Computed values

## LiNaAl2Se4 in Pmm2
RPA@r2SCAN results
energy difference ΔE with respect to the I-42m ordered configuration: -1.509 meV/atom

## Cd3HgTe4 in Pmm2
r2SCAN results
energy difference ΔE with respect to the I-42m ordered configuration: -0.430 meV/atom

## AgFe2GaTe4 in C2
HSE06 results
remark: doubtful: it includes the strain energy of another functional's geometry
energy difference ΔE with respect to the I-42m ordered configuration: -0.137 meV/atom

## BaAg2SnSe4 in P2
MACE-MPA-0 (machine-learned potential) results
remark: doubtful: the cells may differ in a second way, such as a distortion that only some of them made, so their differences needn't come from the stated change
energy difference ΔE with respect to the I-42m ordered configuration: 77.88 meV/atom

## HfZr2Pt4Bi4 in Ama2
CAM-B3LYP results
remark: doubtful: it includes the strain energy of another functional's geometry
energy difference ΔE with respect to the I-42m ordered configuration: 3.379 meV/atom

## ordered Mg0.25Hg0.75Se in Amm2
TM results
remark: doubtful: it includes the strain energy of another functional's geometry
energy difference ΔE with respect to the I-42m ordered configuration: 0.008 meV/atom

## MgAg2GeTe4 in P1
TPSS results
remark: doubtful: it includes the strain energy of another functional's geometry
energy difference ΔE with respect to the I-42m ordered configuration: -0.119 meV/atom